Computed values

| formula | space group | system | functional | mean atomic volume [Å³ per atom] |
|---|---|---|---|---|
| Cs3NaSe4 | Immm | - | SevenNet-l3i5 (machine-learned potential) | 41.4 |
| Pb2Ge3 (lead germanide) | R3m | - | DFT-PBEsol | 29.8 |
| MgTaPtAu | P4mm | - | PET-OMat-S (machine-learned potential) | 16.9 |
| Ti2TaVGe2 (titanium tantalum vanadium germanide) | Immm | - | DFT-HSE06 | 15.8 |
| Cd5SeTe4 | I-4 | - | Stillinger-Weber (force field) | 32.6 |
| Ge5Te6 | R-3m | - | r2SCAN+rVV10 | 26.9 |
| Cd5OTe4 | I-4m2 | - | DFT-r2SCAN | 30.2 |
| intermetallic HfTiNbSn | P4mm | -1.6% biaxial strain in the (001) plane | PET-OMAD-S (machine-learned potential) | 18.7 |
| intermetallic Nb2Al3 | Cmcm | - | PET-MAD-S 1.6 (machine-learned potential) | 16.3 |
| Sb2STe2 | P2/m | - | r2SCAN+D3(BJ) | 29.9 |
| BaScRhO6 | P-31c | -3% biaxial strain in the (0001) plane | PET-OMat-S (machine-learned potential) | 15.5 |
| ordered Hf0.2Zr0.8N | I4/mmm | +1.2% biaxial strain in the (001) plane | DFT-r2SCAN | 12.2 |
| AgCuAl2S4 | I-42m | +1% biaxial strain in the (001) plane | DFT-PBEsol | 19.4 |
| Y3GaO (yttrium gallium oxide) | Pm-3m | - | WC | 20.0 |
| W3GaC2 (tungsten gallium carbide) | P63/mmc | - | DFT-HSE06 | 12.3 |
| YAg2Si2 (yttrium silver silicide) | I4/mmm | - | DFT-HSE06 | 18.4 |